RhCl on Al/Rh-terminated RhAl(110) with 5.9 preadsorbed Al(CH3) per nm², surface cell area 1.01 nm²
functional: rev-vdW-DF2
shortest Rh-Al distance (adsorbate Rh, surface Al): 2.43 Å
d_min(Rh_ads-Rh_surf): 2.92 Å
Rh–Cl bond distance in the adsorbate: 2.29 Å